DFT results

PbCd2Te3 (#31), neutral Cd-on-Te antisite (Cd_Te) (next to 1 Cd and 3 Pb), 24-atom simulation cell, with respect to the elemental phases by DFT (PBEsol) -> defect formation energy 1.73 eV
BaZn2Al (#160) by r2SCAN meta-GGA -> lattice constant a 4.362 Å, lattice constant c 18.38 Å, density 4.852 g/cm³, mean distance to the nearest neighbour 2.808 Å, shortest distance between two atoms 2.540 Å
ordered Sn0.25Ge0.75SSe (#16) by PET-MAD-S 1.6+D3(BJ) (machine-learned potential) (remark: doubtful: it relaxed to a cell whose proportions differ from the given one's by over 8%) -> volume 29.0 Å³/atom
MnSn4Se5 (I4) by DFT (PBEsol) -> largest spin moment on one atom 4.187 μB
Ba2RuH6 (#225), neutral vacancy on the Ba sublattice (V_Ba), supercell of 36 atoms by BLYP -> net spin moment of the cell 2 μB
La3CoAl3Si2 (#189), (10-10) surface, film 18.4 angstroms in thickness by r2SCAN+rVV10 -> surface energy 1.22 J/m2
ordered NbAs0.125P0.875 (#1), neutral O interstitial (O_i), supercell of 32 atoms by r2SCAN meta-GGA -> largest shift of a host atom 0.132 Å
ZnSiO3 (Pnma) by HISS -> theoretical smallest direct gap 7.153 eV
cerium gallate (#167) by HSE06 hybrid DFT -> net moment 0.20 μB/atom
Hf2PdAg3 (#99), Pt-for-Pd substitution (Pt_Pd), 1 out of 4 by DFT (PBEsol) -> lattice constant a 3.477 Å, lattice constant c 8.726 Å, mean distance from the doped site to its 10 nearest neighbours 2.845 Å, change in volume per atom 0.139 %
TaPd2Cu (#139), (100) surface, film 3.8 angstroms in thickness by r2SCAN meta-GGA -> surface energy 2.25 J/m2
HfSnS3Te (#8), neutral S-on-Te antisite (S_Te) (next to 3 Hf), 24-atom simulation cell, with respect to the elemental phases by rev-vdW-DF2 (remark: doubtful: it includes the strain energy of another functional's geometry) -> defect formation energy -1.27 eV
FrCuO (Cmcm) by DFT-LDA (remark: doubtful: it includes the strain energy of another functional's geometry) -> energy of formation -1.06 eV/atom
MgZn2NiO4 (#65) by DFT-LDA (remark: doubtful: it includes the strain energy of another functional's geometry) -> energy of formation -1.64 eV/atom
Ag4Hg2SeSI4 (#8) by HSE06 hybrid DFT -> theoretical band gap 2.28 eV
NbMo3S7Se (#8), neutral vacancy on the Mo sublattice (V_Mo) (next to 5 S and 1 Se), supercell of 24 atoms by r2SCAN meta-GGA (remark: doubtful: the cell, or its vacuum, may be too small for this result) -> density of states within about 0.4 eV of the Fermi level 0.410 states/eV per atom
MgPb4S4Se (#44), (100) surface, film 6.1 angstroms in thickness by r2SCAN meta-GGA -> mean distance to the nearest neighbour 2.762 Å, distance between the film's outermost nuclei 4.101 Å, shortest distance between two atoms 2.487 Å
Mg5In (#5) by DFT (PBEsol) -> density of states within about 0.4 eV of the Fermi level 0.409 states/eV per atom
InAlS2Se (#36) by HSE12 -> theoretical smallest direct gap 3.111 eV
ZrWCoSi2 (#119), (100) surface, film 7.5 angstroms in thickness by BEEF-vdW -> net moment 0.05 μB/atom
Pd4Pt4Zn3 (Cm) by r2SCAN meta-GGA -> theoretical band gap 0.00 eV
MoGeO2 (#166), (11-20) surface, film 4.2 angstroms in thickness by BLYP (remark: doubtful: it includes the strain energy of another functional's geometry) -> surface energy 0.74 J/m2
ZrCu5Al7 (C2), neutral Al vacancy (next to 5 Al, 5 Cu and 2 Zr), 26-atom cell by r2SCAN meta-GGA -> mean outward shift of the defect site's first shell of neighbours -0.050 Å, largest shift of a host atom 0.230 Å
ZrNbFe2P2 (#31) by HISS -> density of states within about 0.4 eV of the Fermi level 0.353 states/eV per atom, energy of mixing from ZrFeP and NbFeP in the Pnma structure 9.005 meV/atom